Simulation summary

Within PBEsol, CsCl-type ScCu is found to have a formation enthalpy of -0.27 eV per atom.
AlGa2P2As [I-4m2] was studied in PET-OMAD-S (machine-learned potential), where its formation enthalpy equals -0.42 eV per atom.
Within AM05, Ba2MgWS6 [Fm-3m] is found to have a formation enthalpy of -1.17 eV per atom.
Within PET-MAD-S 1.6 (machine-learned potential), Ti3AlB [Pm-3m] is found to have a formation enthalpy of -0.41 eV per atom.
Within PBE, RuIrAgCu [P3m1] is found to have a formation enthalpy of 0.18 eV per atom.
Within PBEsol, MgHgZnTe3 [P3m1] is found to have a formation enthalpy of -0.43 eV per atom.
Within revPBE, WSiC2 [P63mc] (remark: doubtful: it includes the strain energy of another functional's geometry) is found to have a formation enthalpy of 0.27 eV per atom.
Within PET-MAD-S 1.6 (machine-learned potential), TaMo3 [P4/mmm] is found to have a formation enthalpy of -0.12 eV per atom.